With DFT (r2SCAN), we obtain for orthorhombic CdPb2Se3 in Immm, No. 71 a formation energy from the elements of -0.66 eV per atom.
Calculations on rutile GeO2 in P42/mnm with DFT (r2SCAN) (remark: doubtful: two programs disagree under PBEsol) yield an elastic stiffness constant C12 of 188.6 GPa, a νH of 0.252 and a vL (polycrystal) of 8.596 km s⁻¹. In experiments on it, the C12 is 188.2 GPa (rutile structure, 298 K), the Poisson's ratio is 0.26 (tetragonal, isotropic average) and the longitudinal speed of sound is 8.56 km/s (rutile, 293 K, Hill average of single-crystal elastic constants, ultrasonic pulse).
With HISS+SOC, we obtain for orthorhombic CrMnWReTa4 in Pmm2, No. 25 (1 + 1 superlattice) a calculated electronic band gap of 0.00 eV.
Calculations on tetragonal CdZnAu2Mg4Ba2 in P4mm, No. 99 (1 + 1 superlattice) with DFT (r2SCAN) yield a theoretical density of 5.937 g/cc, a mean NN distance of 2.953 Å, a unit-cell parameter a of 4.587 Å, a lattice constant c of 12.55 Å, an average distance from Zn to its 5 nearest neighbors of 2.850 Å and an average distance from Cd to its 5 nearest neighbors of 2.969 Å.
Calculations on tetragonal Al2MgSe2S2 in P-4, No. 81 (2 + 2 superlattice) with DFT (r2SCAN) yield a harmonic mean of the directional hole effective masses of 1.322 m_e.
With hybrid DFT (HSE06), we obtain for tetragonal IrCoNb2Si2 in P-4m2, No. 115 (2 + 2 superlattice) a volume of 15.7 Å³ per atom.
Calculations on monoclinic SnPb3S2Te2 in Cm, No. 8 with hybrid DFT (HSE06) yield a median optical transition energy of 2.825 eV.
Calculations on tetragonal WRuO4 in P-421m, No. 113 (2 + 2 superlattice) with PBEsol+DMFT yield a largest persistent d-electron local moment in the paramagnet of 0.000 μB and a largest instantaneous d-shell magnetic moment of 1.242 μB.